First-principles data

Within r2SCAN, neodymium phosphate (NdPO<sub>4</sub>) (P2<sub>1</sub>/c) is found to have an ε<sub>∞</sub> (r2SCAN) of 3.31.

H<sub>5</sub>In<sub>2</sub>O<sub>10</sub>Tl<sub>3</sub> (Pm) was studied in r2SCAN, where its ε<sub>∞</sub> (r2SCAN) equals 4.89.

η-aluminium fluoride was studied in r2SCAN, where its ε<sub>∞</sub> (r2SCAN) equals 1.69.

BeGeO<sub>3</sub> (R-3c) was studied in r2SCAN, where its ε<sub>∞</sub> (r2SCAN) equals 3.75.

Within r2SCAN, AsSbTe<sub>3</sub> (C2/m) is found to have an ε<sub>∞</sub> (r2SCAN) of 33.78.

Within r2SCAN, CsCuGeS4 (P42/mnm) is found to have an ε<sub>∞</sub> (r2SCAN) of 4.09.

Within r2SCAN, B<sub>3</sub>Ba<sub>2</sub>ClO<sub>9</sub>Sr<sub>3</sub> (C222<sub>1</sub>) is found to have an ε<sub>∞</sub> (r2SCAN) of 3.00.

Within r2SCAN, NbO<sub>5</sub>V (Cm) is found to have an ε<sub>∞</sub> (r2SCAN) of 5.07.